compound  symmetry  method  remark  heat of formation [eV per atom]
CuLiSb6Zr4  I-42m  LDA  -  -0.54
B4CoFe2Ni  Pm  MS2  doubtful: it includes the strain energy of another functional's geometry  -0.25
HfZrTi2Nb2N6  C2  PET-OMAD-S (machine-learned potential)  -  -1.69
C5Hf2Ta3  Immm  PET-OMat-S (machine-learned potential)  -  -0.82